Sb on Si's site in 4H-SiC (space group P63mc) (4H polytype, hexagonal (h) Si site, charge +1, no free-carrier scattering, averaged over directions) was studied in r²SCAN + T-matrix and Boltzmann transport (remark: this method missed its lab check on dopants that give free carriers; the defect's scattering is probably a little low), where its lattice thermal conductivity at 300 K for a defect concentration of 1 × 10¹⁷ cm⁻³ equals 425 W m⁻¹ K⁻¹, its lattice thermal conductivity at 300 K for a defect concentration of 1 × 10¹⁸ cm⁻³ equals 398 W m⁻¹ K⁻¹, its lattice thermal conductivity at 300 K for a defect concentration of 1 × 10¹⁹ cm⁻³ equals 308 W m⁻¹ K⁻¹ and its lattice thermal conductivity (LTC) with 1 × 10^20 defects/cm^3 at T = 300 K equals 166 W m⁻¹ K⁻¹.